formula; space group; case; functional; result
MgCd2Zn2Se5; R3m; -; DFT (PBEsol); "elastic tensor component C13 37.22 GPa; elastic tensor component C33 95.78 GPa; elastic tensor component C44 15.45 GPa; ν_VRH 0.347; longitudinal sound speed in the polycrystalline material 3.959 km/s; aggregate shear-wave velocity VS 1.915 km/s"
intermetallic Ca2Au2Al; C2/c; -; r²SCAN+SOC; DOS within ~0.2 eV of EF 0.514 states/eV per atom
intermetallic NbW4Mo (11-20); P3m1; t_film = 9.0 Å; r²SCAN+SOC; vacuum work function 4.7 eV
H2HgNCl; Pmma; sheet, 2 layers; sX-LDA; calculated bandgap energy 2.0 eV
intermetallic SrAu2ZnGa; I-4m2; Cd dopant on a Ga site (Cd_Ga), 1 out of 5; r²SCAN+SOC; DOS within ~0.4 eV of EF 0.424 states/eV per atom
Ca3SbBr3; Pm-3m; -; mBEEF; optical transition energy (median) 5.878 eV
Hf2N (dihafnium nitride); P-3m1; (10-10) facet, t_film = 8.3 Å; DFT (r2SCAN); DOS within ~0.2 eV of EF 1.062 states/eV per atom
intermetallic La2Cu2Ga; C2/m; Ag dopant on a Cu site (Ag_Cu), 1 out of 14; DFT (r2SCAN); substitutional energy 0.0 eV
intermetallic Sc2Cu2Zn3; C2/m; Cd dopant on a Zn site (Cd_Zn) (12-fold site), 1 out of 12; hybrid DFT (HSE06); substitutional energy 0.3 eV
IrGaAl4; I41/amd; (010) surface, 8.4 Å film; hybrid DFT (HSE06); DOS within ~0.2 eV of EF 0.313 states/eV per atom
intermetallic SrRh2Sn2 (101); I4/mmm; t_film = 12.3 Å; DFT-LDA; calculated bandgap energy 0.0 eV
SrRuPF (100); P4/nmm; t_film = 10.0 Å; vdW-DF3-opt1; DOS within ~0.2 eV of EF 0.289 states/eV per atom